compound; space group; system; theory; remark; result
sapphire (aluminum oxide); -; mercury incorporated on the aluminum sublattice, charge -1, atom: O with 3 Al at 1.80 to 1.91 Å, 1 Hg at 2.08 Å and 1 O at 2.32 Å, 2.1 Å from the defect; HSE06 ΔSCF on r²SCAN geometries; such values missed their lab check; O 1s core-electron binding energy shift (ΔCEBE) relative to the pristine lattice -0.77 eV
rutile SnO2; P42/mnm; C on O's site, charge +4; DFT (r2SCAN); "such values missed their lab check; metastable, as the same atoms form a lower defect; a lower, rearranged state exists"; "defect-induced change in the 1s binding energy of one oxygen atom 1.6 Å from the center of the defect (initial-state model, relative to the perfect crystal) 3.30 eV; defect-induced change in the 1s binding energy of one oxygen atom 2.0 Å from the center of the defect (initial-state model, relative to the perfect crystal) 2.99 eV; defect-induced change in the 1s binding energy of one oxygen atom 2.1 Å from the center of the defect (initial-state model, relative to the perfect crystal) 3.31 eV; initial-state ΔBE(O 1s) w.r.t. perfect crystal (one atom at r = 2.8 Å from defect center, 3rd highest value of 3 site types at this r) 1.22 eV; initial-state O 1s core-level shift (ΔBE) from pristine bulk for one atom in the shell 2.8 Å from the defect center, ranked 2nd of the shell's 3 site classes by decreasing value 1.54 eV; initial-state O 1s BE shift vs. pristine bulk (one atom at 2.8 Å from the defect center, highest-valued of 3 distinct environments there) 1.67 eV"